r2SCAN predicts that Y2TiPd3Ga4 (P-4m2) has a resistivity × MFP, worst axis of 22.5 ×10⁻¹⁶ Ω m².